Simulation summary

Q: What does r2SCAN+rVV10 give for the reaction O-H* + Ni(dmamp)2 → O-Ni(dmamp)* + Hdmamp (first ligand exchange; dmamp = 1-dimethylamino-2-methyl-2-propoxo) on α-cristobalite SiO2(101) with 4.9 single silanols per nm² (1.63 nm² cell)?
A: The length of the new Ni-O bond in the product is 1.85 Å.